First-principles data

Q: What does DFT (PBEsol) give for orthorhombic Nb2WVO8(010) surface [Cmm2] (3.4 Å slab) (remark: not the ground state)?
A: The average nearest-neighbor distance ⟨d_NN⟩ is 1.936 Å, the slab thickness between the outermost nuclei is 2.544 Å and the shortest interatomic distance is 1.896 Å.

Task: estimate the HSE06@PBE result for the (11-20) surface of Mg2ZnS3 [P-3m1] (9.1 Å film).
Answer: CBM depth below vacuum 3.65 eV

Task: estimate the DFT (r2SCAN) result for monoclinic Pt4Pd [C2/m].
Answer: calculated energy band gap 0.00 eV

Task: estimate the WC result for orthorhombic Fe2CoPt(001) surface [Cmcm] (8.1 Å slab).
Answer: D(E) averaged from about 0.2 eV below to about 0.2 eV above E_F 0.761 states/eV per atom, spin polarization ratio near the Fermi energy -55.33 % and max. atomic spin moment m_s 3.118 Bohr magnetons